When FeCo2Ni (P3m1) is calculated with SevenNet-0 (machine-learned potential), the bulk modulus is 189 GPa.
When a nanosheet of SrPbPI (two monolayers stacked with a 180° twist, lead above phosphorus) is calculated with PBE (remark: doubtful), the WF is 6.08 eV.
When a nanosheet of Si3H (parallel-stacked bilayer with H in the hollow position) is calculated with LDA, the electron affinity (EA) is 3.96 eV.
We ran PBEsol on Ag2InSn (P2/m) ((3,3) superlattice) and found that its average distance between In and its 12 nearest neighbours is 3.077 Å and its average distance between Sn and its 12 nearest neighbours is 3.102 Å.
When a nanosheet of PtSe2 (bilayer, parallel stacking, Se above subsurface Se) is calculated with PBE+D3(BJ), the interlayer binding energy of the bilayer is 0.577 J/m2.
We ran PET-OMat-S (machine-learned potential) on AlInGa2Sb4 (P3m1) ((2,2) superlattice) and found that its ΔHf is -0.12 eV/atom.
We ran PBE on Ta2Nb2AsP3 (Cm) ((1,1) superlattice) and found that its volume is 16.4 Å3/atom.
When Sc2TaNbO8 (Pmmm) ((1,1) superlattice) is calculated with SevenNet-0 (machine-learned potential), the G_Hill is 78.06 GPa and the VRH-averaged elastic modulus E is 204.3 GPa.
When MgZnCd2O4 (Pmma) ((2,2) superlattice) is calculated with PBEsol, the calculated density is 6.774 g/cm^3, the mean NN distance is 2.256 Å, the a-axis length is 4.530 Å, the unit-cell edge length b is 4.524 Å, the c lattice constant is 9.056 Å and the average distance between Zn and its 6 nearest neighbours is 2.267 Å.
When a nanosheet of GaTe is calculated with PBE+D3(BJ), the ΔHf is -0.24 eV/atom.
When a sheet of PtSSe (two layers, parallel, S over S) is calculated with r2SCAN, the theoretical direct gap Eg,dir is 1.028 eV.
When AsSI (Pnma) is calculated with rev-vdW-DF2, the ΔHf is -0.38 eV/atom.
We ran PBEsol on HfZrN2 (P-6m2) and found that its mean density of states in a window of roughly ±0.4 eV centred on EF is 0.248 states/eV per atom.
When a nanosheet of Cd2AsI (bilayer, 180° twist, I above a hollow site) is calculated with rSCAN (remark: doubtful), the valence band maximum below the vacuum level is 4.43 eV.
We ran PBEsol on ZnCdTe2 (P-4m2) and found that its CBM effective mass is 0.07 m_e.
We ran WC on Sc2InN3 (Immm) and found that its CBM effective mass is 0.42 m_e.
When a nanosheet of ZrS2 (parallel-stacked bilayer, S on top of Zr) is calculated with SevenNet-0+D3(BJ) (machine-learned potential), the interlayer binding energy of the bilayer is 0.392 J/m2.
We ran PBE+D3 on a sheet of BiSbSeTe2 (two layers, turned 180°, Te over Se) (remark: doubtful) and found that its electron affinity (EA) is 5.65 eV.
We ran PET-OMat-S (machine-learned potential) on LaPd2Ge2 (I4/mmm) and found that its volume is 19.9 Å3/atom.
We ran LDA on TaWS4 (P-6m2) (remark: doubtful: it includes the strain energy of another functional's geometry) and found that its ΔHf is -1.10 eV/atom.
When Mg2ZnCuO4 (P-6m2) ((2,2) superlattice) is calculated with PBEsol, the volume is 11.0 Å3/atom.
When AgCu2Sn (Pmm2) is calculated with LDA (remark: doubtful: it includes the strain energy of another functional's geometry), the ΔHf is 0.04 eV/atom.
We ran PBE0@PBE on a nanosheet of SnBiSbS4 (bilayer, one layer rotated by 180°, S directly above S) (remark: doubtful) and found that its valence band maximum below the vacuum level is 6.23 eV.
We ran r2SCAN+rVV10 on a nanosheet of Ge2Sb2S5 (parallel-stacked bilayer, S on top of Sb) and found that its valence band maximum below the vacuum level is 5.44 eV.
We ran PBE+D3 on a sheet of AsSbSe2Te (two layers, turned 180°, Se over As) (remark: doubtful) and found that its valence band maximum below the vacuum level is 5.09 eV.
We ran r2SCAN on HfZrTi2Si2Ge2 (Pm) ((1,1) superlattice) and found that its mean density of states in a window of roughly ±0.4 eV centred on EF is 0.344 states/eV per atom.
We ran PBEsol on Zn2STe (P-4m2) and found that its ΔHf is -0.55 eV/atom.
When InGaSb2 (P3m1) ((1,1) superlattice) is calculated with PET-OMat-S (machine-learned potential), the volume is 33.4 Å3/atom.
We ran HSEsol on a nanosheet of SnZnTe2 (remark: doubtful) and found that its valence band maximum below the vacuum level is 6.16 eV.
We ran rSCAN on a nanosheet of HfSSe (parallel-stacked bilayer, S on top of Se) (remark: doubtful) and found that its valence band maximum below the vacuum level is 6.11 eV.
We ran PBEsol on TaNbSb4 (P2/c) ((2,2) superlattice) and found that its mean density of states in a window of roughly ±0.4 eV centred on EF is 0.224 states/eV per atom.
We ran PBE+rVV10L+U on a sheet of MnBi2Te4 (two layers, parallel, Te over Bi) and found that its theoretical band-gap energy is 0.60 eV.